Calculated properties

Task: estimate the DFT (r2SCAN) result for AlSi3C3N in Pm (on the lattice of GaSi3C3N).
Answer: mean nearest-neighbour distance 1.866 Å and mean distance d_avg of the 4 nearest atoms from the Al site 1.970 Å

Q: What does PBEsol+SOC give for cubic CuAu in No. 221?
A: The E_form is -0.06 eV/atom.
In experiments on CuAu (phase not stated), the formation enthalpy is -4.46 kcal/mol, or -0.0967 eV/atom (298.15 K).

Task: estimate the rVV10 result for GaO in Imm2.
Answer: mean atomic volume 16.0 Å3/atom

Q: What does DFT (r2SCAN) give for cubic WV4Zr in No. 216?
A: The lowest zone-center optical phonon frequency (negative if imaginary) is 149.0 cm-1.

Q: What does HSE06+D3 give for rhombohedral TiTeHI in No. 160?
A: The calculated bandgap is 1.53 eV.

Q: What does DFT (PBEsol) give for tetragonal ZnMg6O7 in No. 139?
A: The E_form is -2.62 eV/atom.

Q: What does HSE06+D3(BJ) give for trigonal Zr3S2Se4 in No. 164 (-2% equibiaxial strain in (0001))?
A: The mean atomic volume is 22.2 Å3/atom.

Q: What does DFT (PBEsol) give for trigonal Ag2Rh3Sb in No. 164?
A: The N(E) within ~0.2 eV of EF is 0.880 states/eV per atom, the polycrystalline shear modulus in the Voigt-Reuss-Hill approximation is 51.65 GPa, the Young's modulus E in the Hill approximation is 142.0 GPa, the elastic constant C11 is 298.9 GPa, the elastic constant C12 is 154.4 GPa and the elastic constant C13 is 115.3 GPa.